Ta2SnAs3 in Cm by r2SCAN+rVV10 => volumetric mass density 10.23 g/cc, atomization energy per atom 5.28 eV/atom, electronic DOS g(EF) 0.299 per eV per atom
La2Fe3RhGe4 in P-4m2, #115 by r2SCAN => volume 18.5 A^3/atom
BaAcZrNbON4 in P4mm, #99 by r2SCAN => magnetic moment per atom 0.00 μB/atom
MnFe5 in P6_3mc, #186 by r2SCAN => largest atom-resolved magnetic moment 3.63 μB, magnetisation μ0M 2.53 T, magnitude of the spin polarization at the Fermi level 29 %, energy gain of the FM state over the most stable alternative spin configuration 41 meV per magnetic atom
copper metasilicate in Cmc2_1, #36 by PBEsol+DMFT at 600 K => magnetic-ion contribution to the states at the poorer edge of the DMFT gap (0 if there is no gap or a wide band sets it) 44 %
Pd2AuGaO5 in P-3m1, #164 by r2SCAN (remark: the magnetic order is undecided) => largest atom-resolved magnetic moment 0.26 μB, magnetisation μ0M 0.00 T, magnitude of the spin polarization at the Fermi level 1 %, energy gain of the FM state over the most stable alternative spin configuration 0.0 meV per magnetic atom
NdCrS3 in Pnma, #62 by r2SCAN => volumetric mass density 5.06 g/cc, energy relative to competing phases -13 meV atom⁻¹
HfFeCu2 in P1, #1 by r2SCAN => E_form -0.17 eV/atom
Cd5Fe18O32 in R3m, #160 by r2SCAN+U => K0 166 GPa
Ta2VBi in I4/mcm, #140 by r2SCAN+rVV10 => volume 18.6 A^3/atom
PdHf2O5 in C2, #5 by r2SCAN => calculated electronic band gap 0.00 eV
Y2Rh2IrAuHg2 in Pmmm, #47, (111)-oriented surface by r2SCAN+rVV10 => electron work function 3.99 eV